a collision-limit estimate on r2SCAN-D4//PBE0-D3(BJ) gives the gas-phase reaction MnBr3 → MnBr2 + Br (remark: not checked against measurements) a common logarithm of an upper bound on the high-pressure-limit rate constant in s⁻¹ at 200 °C of -3.2, a common logarithm of an upper bound on the high-pressure-limit rate constant in s⁻¹ at 300 °C of 0.0 and a common logarithm of an upper bound on the high-pressure-limit rate constant in s⁻¹ at 400 °C of 2.3.
transition-state theory on optB88-vdW//r2SCAN+rVV10 predicts that the reaction [C6H6N]* + MoCp2H2 → H* + [C6H6N]MoH(C5H5)2 (MoCp2H2 = bis(cyclopentadienyl)dihydridomolybdenum) at a full inhibitor layer of aniline (bound by aniline → C6H6N* + ½ H2; 4.5 per nm²) on bare TiN(100) (1.78 nm² cell, gas at 10 Pa) (remark: not checked against measurements; from a constrained structure, not a true saddle; its electronic state is in doubt; the final products' energy is unknown; with estimated vibrations) has a log10 of the net rate per site in s⁻¹ at 150 °C, for this reaction in the absence of competing ones of -53.8, a log10 of the net rate per site in s⁻¹ at 250 °C, for this reaction in the absence of competing ones of -43.7 and a log10 of the net rate per site in s⁻¹ at 350 °C, for this reaction in the absence of competing ones of -36.8.
HSE06 ΔSCF on r2SCAN geometries gives the metal atom (of those within 4 Å) whose 1s level changes most at an O vacancy (charge +2) in amorphous In-Ga-Zn oxide (In:Ga:Zn = 1:1:2) (remark: not checked against measurements; a learned potential made the glass; without the cell's charged background, about 0.2 eV higher per unit of positive charge; some sites include a lasting rearrangement of the glass) an average Zn 2p chemical shift at 9 zinc sites from the mean zinc binding energy in the defect-free film of 0.80 eV, a minimum Zn 2p core-level binding-energy shift over 9 Zn sites (relative to the Zn mean in the defect-free film) of 0.59 eV and a Zn 2p core-level shift (CLS) from the mean Zn 2p BE of the defect-free film, maximum across the 9 sites that are Zn of 1.03 eV.
rev-vdW-DF2 with HSE06 band edges predicts that C substituting for Al in monoclinic GaAl<sub>7</sub>N<sub>8</sub> in Cm (an ordered alloy, on the 4b site with 4 N neighbours at a mean 1.89 Å, with the pure elements as reservoirs) (remark: not checked against measurements) has a formation energy with the Fermi level at midgap of 6.22 eV and a favored charge state for the Fermi level at the gap center of 1 e.
rev-vdW-DF2 gives the reaction Ti(N(CH3)2)2Cl2* + SiCl3* → Ti(N(CH3)2)2Cl* + SiCl4* on Si-terminated C54-TiSi2(111) (remark: further bonds break past the saddle) a d(Ti–Cl) at the transition state for the bond being cleaved of 2.98 Å, a Cl-Si bond length in the transition state (forming bond) of 2.26 Å, an abs(ν<sub>imag</sub>) at the TS, rigid slab of 27 cm⁻¹, a net atomic Bader charges summed over the adsorbate in the transition state of -1.09 e and a ZPE correction to the forward barrier of -0.07 eV.
vdW-DF2 gives HfF<sub>4</sub> adsorbed at the bare (001) face of β-Mo<sub>2</sub>N (coverage 0.69 per nm², intact) (remark: the same calculation in r2SCAN+rVV10 missed its lab check; the surface is metastable, as it has a lower form) a ΔE<sub>ads</sub> (negative means binding) of -1.95 eV.
r2SCAN meta-GGA predicts that N diffusing interstitially in monoclinic HfZrO<sub>4</sub> (HZO) in Pc (an ordered alloy, path: the lowest for long-range travel along one line, charge -3) (remark: a rival form or path lies close; it may have changed its form; not checked against measurements) has a migration energy at -2% biaxial strain in the (001) plane of 1.028 eV.
LAK on r2SCAN geometries predicts that an O atom (bonded to 2 In and 2 Zn at 1.89 to 2.16 Å) in amorphous In-Ga-Zn oxide (In:Ga:Zn = 4:2:3) (defect-free, quenched sample 4) (remark: such values missed their lab check; a learned potential made the glass) has a NQCC C_Q for ¹⁷O of -2.18 MHz.